amorphous In-Zn-O with In:Zn = 5:1, In atom (bonded to 6 O; 2.83 Å from the defect) at interstitial H (charge -1; as a hydroxyl; nearest metals In at 2.6 Å, In at 2.8 Å, In at 2.8 Å, In at 2.8 Å and In at 2.8 Å) by DFT-r2SCAN (remark: not checked against measurements; a learned potential made the glass; it may ionize in a larger cell; metals trap two of the electrons, and in HSE06 such forms are almost never as stable as charge +1; includes a lasting rearrangement of the glass; without the cell's charged background, about 0.2 eV higher per unit of positive charge; with the core hole its sign may differ) -> initial-state contribution to the In 1s binding energy shift from the average over In atoms in the defect-free film 0.05 eV, defect-induced initial-state shift in the In 1s binding energy of the same atom 0.32 eV
amorphous oxide with a metal composition of In:Ga:Zn = 1:2:1, O atom (bonded to 1 In, 2 Ga and 1 Zn; 2.90 Å from the defect) at interstitial H (charge -1; as H on metal; nearest metals Ga at 1.5 Å, Ga at 2.6 Å, Ga at 2.8 Å, Ga at 3.4 Å and Zn at 3.4 Å) by HSE06 on r2SCAN geometries (remark: such values missed their lab check; a learned potential made the glass; usually not the lowest form at this charge; includes a lasting rearrangement of the glass) -> ¹⁷O quadrupole coupling C_Q (eQV_zz/h) 3.07 MHz
low-cristobalite SiO<sub>2</sub>(101) (single-silanol coverage: 4.9 nm⁻²), band of the Si-O stretch of OH bonded to Si (mixed with the motion of the slab's own bonds; the lower in wavenumber of 2 such; 3 modes per cell) at the reacting site after the step O-SiMe3* + MoO2Cl2 → O-MoO2Cl* + SiMe3Cl (earlier: SiMe3(NMe2) binds at O-H and loses NMe2 as HNMe2), in-plane cell area of 1.6 nm² by DFT-PBEsol (remark: the product may have lower forms) -> ⟨d⟩ of the stretching bonds 1.638 Å
equilibrium [Ge(OH)<sub>5</sub>]⁻ + C<sub>7</sub>H<sub>6</sub>O<sub>3</sub> ⇌ [Ge(C<sub>7</sub>H<sub>4</sub>O<sub>3</sub>)(OH)<sub>3</sub>]⁻ + 2 H<sub>2</sub>O in aqueous solution, ligand, in any protonation state: salicylate by ωB97M-V/SMD//B3LYP-D4 with 12 explicit outer waters (remark: not checked against measurements, and ωB97M-V/SMD's mean absolute error on binding constants is 2.5 log units) -> base-10 logarithm of the equilibrium constant at 25 °C 7.6, standard Gibbs free energy of reaction at 25 °C -43.6 kJ mol⁻¹
amorphous Ga-Zn-O with Ga:Zn = 1:1, O atom (bonded to 2 Ga and 1 Zn; 3.20 Å from the defect) at an O vacancy (charge +2; the missing O was bonded to 1 Ga and 3 Zn; nearest metals Ga at 2.1 Å, Zn at 2.2 Å, Zn at 2.3 Å, Zn at 2.4 Å and Zn at 3.7 Å) by LAK on r2SCAN geometries (remark: such values missed their lab check; a learned potential made the glass) -> ¹⁷O quadrupole coupling C_Q (eQV_zz/h) 5.93 MHz
reaction IrCp(CO)2* → Ir(CO)2* + (Cp)* on Ir(111) precovered with 1.2 (Cp) per nm², in-plane cell area 1.61 nm² by harmonic transition-state theory on r2SCAN+rVV10//rev-vdW-DF2 (remark: the same calculation in rev-vdW-DF2 missed its lab check on clean surfaces' barriers; an adsorbate's ring lies on the surface, and has nearly left its metal; may be too fast, as any rise to the separated fragments isn't counted) -> log10 of the forward rate constant in s⁻¹ at 200 °C 8.4, log10 of the forward rate constant in s⁻¹ at 300 °C 9.3, log10 of the forward rate constant in s⁻¹ at 400 °C 10.0
4H-silicon carbide, substitutional Be impurity at the Si site complexed with a substitutional P impurity at the C site (Be<sub>Si</sub>–P<sub>C</sub>), 4H, Q = +1, Si–C bonds of 1.89–1.90 Å (4 bonds) at the Si site and 1.89 Å (4 bonds) at the C site by DFT-r2SCAN (remark: such values missed their lab check; the ground state's spin is unsure; the frozen core may make Si's shifts 10 to 20% too large) -> Si 2p ΔBE (initial state, defective minus perfect crystal, 3-atom average at 2.8 Å from the defect center) 0.41 eV, Si 2p XPS binding energy shift from the pristine host (initial-state approximation, one atom 3.0 Å away from the defect center) 0.37 eV, Si 2p ΔBE (initial state, defective minus perfect crystal, 2-atom average at 3.1 Å from the defect center) 0.17 eV, initial-state ΔE<sub>B</sub>(Si 2p), defective minus perfect crystal, for a single atom 3.4 Å from the defect centre (lower signed value of 2 site types there) 0.13 eV, initial-state chemical shift of the silicon 2p binding energy, referenced to the perfect lattice, for the atom with the higher value of 2 distinct kinds lying 3.4 Å from the centre of the defect 0.20 eV, initial-state ΔE<sub>B</sub>(Si 2p), defective minus perfect crystal, for a single atom 3.6 Å from the defect centre (lower signed value of 2 site types there) 0.30 eV
amorphous In-Ga-O with In:Ga = 2:1, metal atom (of those within 4 Å) whose 1s level changes most at interstitial H (charge +1) by r2SCAN ΔSCF (remark: not checked against measurements; a learned potential made the glass; without the cell's charged background, about 0.2 eV higher per unit of positive charge; some sites include a lasting rearrangement of the glass) -> In 3d core-level shift (CLS) averaged over 19 In sites and referenced to the mean In binding energy in the defect-free film 0.18 eV, ΔE<sub>B</sub>(In 3d) relative to the In average in the defect-free film (minimum of 19 In sites) -0.22 eV, In 3d core-level binding energy shift relative to the In average in the defect-free film (maximum over 19 sites where the atom is In) 0.51 eV, ΔE<sub>B</sub>(In 3d) relative to the In average in the defect-free film (mean of the 5 sites coordinated to 5 O) 0.20 eV, ΔE<sub>B</sub>(In 3d) relative to the In average in the defect-free film (mean of the 14 sites coordinated to 6 O) 0.17 eV
osmium monosilicide [Pm-3m, no. 221], unsupported 1.25-nm-thick nanosheet with (110) faces, made, 6-layer slab by DFT-r2SCAN -> electronic density of states at the Fermi energy, N(E<sub>F</sub>) 0.368 states/(eV atom)
bare Cu(110), ordered monolayer of the phosphonic acid C12H27O3P (R-PO(OH)2 → RPO3H* + ½ H2, R = dodecyl), 4.46 molecules per nm², 2 per cell by r2SCAN+rVV10 on rev-vdW-DF2 geometries (remark: not checked against measurements; a thicker slab binds a little more weakly) -> reaction energy per molecule relative to the uncoated surface and gas-phase molecules (negative = favorable) -3.34 eV
amorphous In-Zn oxide (In:Zn = 2:1), In atom (bonded to 6 O; 3.43 Å from the defect) at an O vacancy holding one H (charge +1; as H on metal; the missing O was bonded to 4 In; nearest metals In at 2.1 Å, In at 2.2 Å, In at 2.4 Å, In at 2.8 Å and Zn at 3.7 Å) by DFT-r2SCAN (remark: not checked against measurements; a learned potential made the glass; the structure isn't a minimum in HSE06; without the cell's charged background, about 0.2 eV higher per unit of positive charge; with the core hole its sign may differ) -> initial-state contribution to the In 1s binding energy shift from the average over In atoms in the defect-free film 0.46 eV, defect-induced initial-state shift in the In 1s binding energy of the same atom 0.10 eV
the reaction Pt(acac)2(g) + 3/2 SiH(CH3)3(g) → Pt(s) + 3/2 SiH3OC(CH3)(CHC(CH3)(O))(g) + 1/2 CH3C(CH2)OH(g) + 5/2 C2H4(g) + 1/2 HCHO(g), acac: acetylacetonate by CCSD(T) with measured sublimation enthalpies -> change in enthalpy on reaction, ΔH, at 298 K 2.54 eV
Zn on Si's site near the interface of pseudomorphic Si0.75Ge0.25 on Si(001), 2.0 Å inside the Si<sub>0.75</sub>Ge<sub>0.25</sub> layer from interface no. 1, 4-fold Si coordination by DFT-HSE06 (remark: one site in one model; this method missed its lab check) -> isotropic Si-29 hyperfine coupling constant of the atom with the largest spin density, charge state -1 -100.5 MHz
ScAl [Pm-3m, no. 221], K in solid solution, rich limits from the elemental reference phases or the onset of spontaneous vacancy formation, neglecting secondary compound phases by optB86b-vdW on r2SCAN geometries (remark: the same calculation in r2SCAN missed its lab check; this route is in doubt) -> activation energy for Al-vacancy-mediated diffusion at equilibrium under Sc-rich conditions, referenced to the most stable site 3.02 eV, Q (V_Al mechanism, equilibrium, Al-rich, from the most stable site) 5.87 eV
niobium diboride [P6/mmm, no. 191], Y diffusing by the vacancy mechanism, occupying the Nb lattice site, associated with a missing Nb atom by DFT-r2SCAN (remark: not checked against measurements; the ideal crystal is unstable in this method) -> vacancy–solute binding energy, positive for attraction 0.04 eV
chromium at the coincidence-lattice interface between Ru(0001) and the Ta-terminated (0001) face of WC-type TaN, area per solute 1.01 nm², supercell with 16:13 surface cells, rotation angle 13.9°, in-plane strains in TaN of 2.2% and 2.2% by RPBE (remark: the same calculation in r2SCAN missed its lab check; an idealized interface, with no sites tried inside the TaN; the conductor would break within itself first) -> free-surface minus interface segregation energy per solute atom (Rice-Wang, negative = embrittling), with the solute on the TaN fracture surface 0.48 eV
reaction Rh(C2H4)2(acac)* → Rh(C2H4)2* + acac* on Rh(111) precovered with 23.5 B per nm², 1.57 nm² cell, acac: acetylacetonate by r2SCAN+rVV10//rev-vdW-DF2 (remark: the same calculation in rev-vdW-DF2 missed its lab check on clean surfaces' barriers; the layer has a lower arrangement that the search missed; the surface itself rearranges; the search may have missed a lower arrangement of the layer; DFT didn't follow the whole path; the slab's lower magnetic state isn't used) -> transition-state level on the energy profile, with the gas-phase reactant as zero -1.72 eV, TS energy shift, covered minus clean surface, gas-referenced 0.84 eV
monoclinic hafnium oxide [P2<sub>1</sub>/c, no. 14], substitutional Hg impurity at the Hf site (Hg<sub>Hf</sub>), charge -3, spin 1/2, about C1 symmetry, nucleus: O with 2 Hf at 1.93 to 2.01 Å and 1 Hg at 2.28 Å, 2.28 Å from the atom with the most spin by DFT-HSE06 (remark: this charge is never the stable one) -> ¹⁷O A-tensor eigenvalue of smallest magnitude -72.1 MHz, ¹⁷O HFC principal value A<sub>ii</sub> (second largest in magnitude) -72.2 MHz, ¹⁷O A-tensor eigenvalue of largest magnitude -92.2 MHz, core spin-polarisation contribution to A<sub>iso</sub>(¹⁷O) 4.30 MHz
polar orthorhombic (Pca21) Hf0.5Zr0.5O2 with Be on 3.12% of the cation sites and compensating vacancies on 1.56% of the O sites, (001) film at 0% biaxial strain, one quasi-random Zr16Hf15BeO63 cell, uniform polarization reversal with oxygen crossing the cation planes, through Pbcm by DFT (LDA) (remark: not checked against measurements) -> polarization reversal barrier 144.0 meV per formula unit, relative energy of the reversed state (initial state = 0, dopants not redistributed) 0.7 meV per formula unit, ½ΔP on switching, c-axis component 71.0 μC/cm²
ordered Ga<sub>0.125</sub>Al<sub>0.875</sub>N [Cm, no. 8], substitutional Re impurity at the Ga site (Re<sub>Ga</sub>), alloy with an ordered atomic arrangement by DD-RSH-CAM -> Re–N nearest-neighbour bond length for charge -2 1.85 Å, displacement of Re from the lattice site in charge state -2 0.62 Å
polar orthorhombic (space group No. 29) ZrO<sub>2</sub> with Mg on 3.12% of cation sites, compensating V_O on 1.56% and uncompensated V_O on 1.56% of O sites, cell and ions relaxed to zero stress, single Zr<sub>31</sub>MgO<sub>62</sub> SQS cell by DFT (LDA) (remark: not checked against measurements) -> cell parameter a 5.198 Å, lattice parameter b 5.011 Å, c lattice parameter 5.035 Å
amorphous In-Ga-O with In:Ga = 1:5, O atom (bonded to 2 In and 1 Ga at 1.92 to 2.05 Å), quenched sample no. 7, free of defects by LAK on r2SCAN geometries (remark: such values missed their lab check; a learned potential made the glass) -> ¹⁷O quadrupole coupling C_Q (eQV_zz/h) 5.63 MHz
ZrO<sub>2</sub>(-111) (monoclinic, fluorinated, 18.0 F/nm²), recoil ejection of F from the surface, 1.33 nm² slab at 0 K, F launched at 8.146 eV along the outward normal from 0.86 Å below the top atom, 2 bonds to substrate Zr, single run by r2SCAN molecular dynamics -> atomic-sphere-projected spin magnetic moment of the fluorine at 6.07 fs into the trajectory 0.00 μ_B, atomic-sphere-projected spin magnetic moment of the fluorine at 12.95 fs into the trajectory 0.00 μ_B, atomic-sphere-projected spin magnetic moment of the fluorine at 19.68 fs into the trajectory 0.00 μ_B, atomic-sphere-projected spin magnetic moment of the fluorine at 29.31 fs into the trajectory 0.00 μ_B, atomic-sphere-projected spin magnetic moment of the fluorine at 40.81 fs into the trajectory 0.38 μ_B, atomic-sphere-projected spin magnetic moment of the fluorine at 53.88 fs into the trajectory 0.46 μ_B
Ca-Sn co-doped wurtzite GaN with 4.17% Ca and 4.17% Sn on the cation sites, cell and ions relaxed to zero stress, single Ga<sub>44</sub>Ca<sub>2</sub>Sn<sub>2</sub>N<sub>48</sub> SQS cell by DFT-HSE06 (remark: the same calculation in r2SCAN+rVV10 missed its lab check) -> high-frequency relative permittivity ε<sub>∞</sub> perpendicular to c 5.18, extraordinary component of the high-frequency dielectric tensor, E ∥ c 5.31